Simulation summary

At the r2SCAN+rVV10 (on a learned potential's structures, which DFT didn't relax again where its forces were small, with any size correction from that potential's own relaxations) level, orthorhombic caesium lead chloride in No. 62 (ion: Cl, by: vacancy, directions: 3) shows a migration barrier for Cl by vacancies in all three directions of 0.24 eV.
At the PBE0 level, Ca15Eu(O2)16 in No. 139 (remark: the magnetic order is undecided) shows a largest atomic moment of 6.79 μB and a magnetisation of 0.14 T.
According to HSE06, BaTbCuSeS2 in No. 62 (remark: 4f levels left out) has a calculated least direct gap of 1.95 eV and a calculated band gap with spin-orbit coupling of 1.93 eV.
According to r2SCAN, Sr8GeSi7P16 in No. 82 has a volume of 23.1 Å³/atom.
According to r2SCAN+rVV10, TcB3O8 in No. 4 has a calculated band gap of 2.83 eV.
According to PBEsol, the (0 0 1) face of ThTaN3 in No. 31 has a surface energy of 1.65 J/m2.
At the PBEsol level, the (01-13) face of Ca2CuAl2Si3 in No. 156 shows a surface energy of 0.96 J/m2.
At the r2SCAN level, the (20-1) surface of Li4Ca2MgSi2N6 in C2/m shows a surface energy of 0.84 J/m2.